First-principles data

* BaYAgTeSe2 (Cmcm, #63): DFT-HSE06 calculated minimum direct band gap 1.84 eV, calculated band-gap energy (incl. SOC) 1.53 eV, calculated spin-orbit-corrected direct band-gap energy 1.67 eV
* BiGaF6 (R-3, #148): DFT-r2SCAN modulus of rigidity (G) 20.7 GPa, tensile modulus 46.2 GPa, Poisson coefficient 0.12, crystallographic density D_x 5.61 g/cc, bulk modulus −V(∂P/∂V) 16.8 GPa, universal anisotropy index A^U 6.3
* CaRhAl4Si2 (P4/mmm, #123): DFT-r2SCAN ⟨q_Bader⟩(Ca) 1.39 e, ⟨q_Bader⟩(Rh) -4.35 e, ⟨q_Bader⟩(Al) 1.77 e, ⟨q_Bader⟩(Si) -2.05 e
* Mn4ZnSiC2 (P-6m2, #187): DFT-r2SCAN plasma energy 1.25 eV, RMS Fermi velocity 2.64 ×10⁵ m/s, bulk resistivity × electron mean free path 91.1 ×10⁻¹⁶ Ω m², plasma frequency along the direction where it is lowest 1.23 eV, plasma frequency along the direction where it is highest 1.26 eV, ρλ product along the best axis 80.8 ×10⁻¹⁶ Ω m²
* Y6Ag2Ge (P-62m): DFT-r2SCAN total magnetic moment per atom 0.40 μB per atom
* ZrVAl (Imma): DFT-r2SCAN magnitude of e²qQ/h at the V site 1.96 MHz, maximum vanadium nuclear quadrupole resonance (NQR) frequency 0.415 MHz, EFG tensor eigenvalue V_zz for Al 2.71 ×10²¹ V/m², asymmetry parameter of the electric field gradient at Al 0.49, magnitude of e²qQ/h at the Al site 9.61 MHz, maximum aluminum nuclear quadrupole resonance (NQR) frequency 2.76 MHz
* YHfAu6 (Pmm2, #25): DFT-r2SCAN cell volume per atom 18.9 Å³ per atom
* Eu3FeO6 (Cmc21, #36): r2SCAN+U average Bader volume per Eu atom 15.1 Å³, average Bader volume per Fe atom 10.3 Å³, average Bader volume per O atom 14.3 Å³
* Rb6MgBr8 (Fm-3m, #225): r2SCAN+rVV10 shifted to the HSE06 gap long-wavelength refractive index 1.59, ion-clamped dielectric constant 2.54, index of refraction at 589 nm 1.62, Abbe number V_d 38, absorption threshold for vertical transitions at α = 1 μm⁻¹ 5.25 eV, calculated absorption onset relative to the band gap 0.08 eV
* Ba3ScAs3 (P21/c, #14): r2SCAN+rVV10 arsenic 4p band centre (filled states only, valence band top at zero) -0.88 eV
* NaTl5I6 (C2/m, #12): r2SCAN+rVV10 electron effective mass at 8° from the normal to the bc plane 0.32 m_0, electron effective mass in a direction tilted 8 degrees from the c axis 0.36 m_0, electron effective mass along [010] 0.38 m_0
* RhAsS4 (C2/m, #12): r2SCAN+rVV10 modulus of rigidity (G) 32.0 GPa, tensile modulus 78.3 GPa, Poisson coefficient 0.22, crystallographic density D_x 4.40 g/cc, bulk modulus −V(∂P/∂V) 31.4 GPa, universal anisotropy index A^U 7.3
* K3HoSi2O7 (P63/mcm, #193): DFT-r2SCAN C11 169 GPa, C12 67.0 GPa, C13 58.2 GPa, C33 178 GPa, C44 49.6 GPa
* C10H16N2O7 (P1, #1): r2SCAN+rVV10 2p orbital population per N atom (occupied states) 3.8, nitrogen 2p band centre (filled states only, valence band top at zero) -6.04 eV
* Co(BrO4)2·6H2O (P-3m1, #164): DFT-HSE06 calculated bandgap 3.47 eV
* CaLa3Ir (P21): DFT-r2SCAN cell volume per atom 34.9 Å³ per atom